Simulation summary

[a collision-limit estimate on PBE0-D3(BJ)] the gas-phase reaction Sc(iPr)3 → Sc(iPr)2 + iPr (remark: not checked against measurements): log10 of the upper limit to the high-pressure-limit rate constant (s⁻¹) at 200 °C = -7.9, log10 of the upper limit to the high-pressure-limit rate constant (s⁻¹) at 300 °C = -3.0, log10 of the upper limit to the high-pressure-limit rate constant (s⁻¹) at 400 °C = 0.4
[HISS] GaN, Li_Ga, net magnetization 3 μB (q = +1), 2 μB (q = 0) (remark: the same atoms are lower as another defect; the spin is unsure; from an extrapolated curve; such barriers missed their lab check, and real ones can be far lower): electron capture barrier Eb (classical, CCD, initial charge state q = +1) = 2.35 eV, Eb,p (classical, CC diagram, q = 0 before capture) = 0.04 eV, Marcus barrier height for hole trapping at the defect with charge 0 = 0.04 eV
[harmonic transition-state theory on r2SCAN+rVV10//rev-vdW-DF2] the reaction CH2C(O)CHC(C)O* → CH2C(CH)O* + CCO* on Ru(10-11) (remark: the same calculation in rev-vdW-DF2 missed its lab check on barriers): log10 of the forward rate coefficient in s⁻¹ at 200 °C = 1.1, log10 of the forward rate coefficient in s⁻¹ at 300 °C = 3.4, log10 of the forward rate coefficient in s⁻¹ at 400 °C = 5.1, log10 of the site-normalized backward rate constant in s⁻¹ at unit coverages, 300 °C = 2.8
[DFT-r2SCAN] InGaZnO4 (amorphous, low density, 4.75 g/cm³), O atom (bonded to 1 In, 1 Ga and 1 Zn; to 2 In, 1 Ga and 1 Zn without the defect; 2.92 Å from the defect) at an O vacancy holding one H (charge +1; as H on metal; the missing O was bonded to 3 In; nearest metals In at 1.9 Å, In at 2.1 Å, In at 2.1 Å, Zn at 3.2 Å and Zn at 3.4 Å) (remark: not checked against measurements; a learned potential made the glass; without the cell's charged background, about 0.2 eV higher per unit of positive charge; with the core hole its sign may differ): ΔEB(O 1s, initial state) with respect to the pristine-film O average = -0.30 eV, O 1s BE shift (initial state only, same atom, defective minus pristine) = -0.53 eV
[RPBE//r2SCAN+rVV10] otherwise H-covered Si(001) with a (2×1) reconstruction, reaction SiH3Cl(g) → SiH3* + Cl* (dissociative adsorption; SiH3 goes to the Ge atom and Cl to the Si atom) at the two atoms of one dimer (bare Si and bare Ge), 2.36 nm² supercell (remark: not checked against measurements): adsorption energy before reaction (negative if bound) = 0.07 eV, reaction energy from separated reactants to product = -1.45 eV
[optB88-vdW on rev-vdW-DF2 geometries] SiO2(101) (α-cristobalite, 4.9 single Si-OH/nm²), ordered monolayer of the silanetriol C12H28O3Si (O-H* + R-Si(OH)3 → O-Si(OH)2R* + H2O, R = dodecyl) (remark: this kind of calculation missed its lab check; the silanes aren't cross-linked): molecular surface concentration (2.45 or 4.9, whichever has the lower energy per molecule) = 4.90 molecules/nm²
[r2SCAN+rVV10] amorphous WO3 with 4.1 × 10¹⁴ OH/cm² (model of W native oxide), reaction AcOH → OAc* + H* (by O-H scission; AcOH = acetic acid), surface cell area 1.46 nm² (remark: this method missed its lab check on barriers; a higher saddle may lie on the way; an unconfirmed saddle; one patch of a glass that a learned potential made): activation energy Ea referenced to the adsorbed state = 0.82 eV, apparent activation energy relative to the separated reactants = -0.32 eV
[r2SCAN+rVV10] OH-terminated amorphous Al2O3 (7.2 OH nm⁻²), reaction O-H* + AlMe2(OiPr) → O-AlMe(OiPr)* + CH4 (AlMe2(OiPr) = isopropoxodimethylaluminium) at a full inhibitor layer of bis(dimethylamino)dimethylsilane (bound by SiMe2(NMe2)2 + H* → SiC4H12N* + C2H7N; 1.8 per nm²), less one molecule per cell,, surface cell area 1.11 nm² (remark: not checked against measurements; one patch of a glass that a learned potential made; the slab has a lower form): apparent activation energy relative to the separated reactants = -1.93 eV, activation energy Ea referenced to the adsorbed state = 0.59 eV, ETS(inhibited) − ETS(uninhibited), each at its best site = -0.03 eV, ΔEr for forming the adsorbed products from the non-interacting reactants = -3.50 eV, reaction energy between isolated reactants and isolated products = -3.31 eV
[HSE06 + transition-state theory with a kT/h prefactor] a Ge dangling bond (backed by three Ge) near the interface of GeO2 on Ge(001), 0.9 Å into the Ge from interface 1, total charge 0, reaction: Ge• + H2 → Ge-H + H (remark: one path at one site in one model; not checked against measurements): base-10 logarithm of the zero-point-corrected forward rate in s⁻¹ at 125 °C = -3.9, base-10 logarithm of the zero-point-corrected forward rate in s⁻¹ at 400 °C = 3.2
[r2SCAN with a full core hole] a-In–Ga–Zn–O with cation ratio In:Ga:Zn = 2:1:2, mean spectrum of 32 random O atoms, pristine structure, 1 eV smearing, energy scale set by matching the ZnO peak to experiment (remark: not checked against measurements; a learned potential made the glass): O K-edge peak absorption cross section (single peak) = 0.94 Mb
[rev-vdW-DF2] monolayer ZrSe2 on a polar monolayer of α-In2Se3-type In2S3, 1×1 on 1×1 cells, the polar layer strained to fit, the polar layer's dipole towards ZrSe2, which lies on its fourfold side (remark: not checked against measurements): VBM relative to the vacuum level above = -5.552 eV, E_CBM − E_vac (top side) = -5.361 eV
[r2SCAN-D4//ωB97X-D3(BJ)] gas-phase dissociation Zn(CH2tBu)Cl → Zn(CH2tBu) + Cl (remark: not checked against measurements): BDE at 0 K = 4.65 eV